Compound, System, Method, Remark, Vertical offset Δz from the highest non-H atom of the pre-adsorption surface [angstrom]
pristine Pd(111), "O atom (bonded to C; O-C 1.14 Å; one of 3 alike) of intact adsorbed Mo(CO)6, coverage 0.95 per nm²", r²SCAN+rVV10, "at best metastable, as a reacted form is lower", 4.8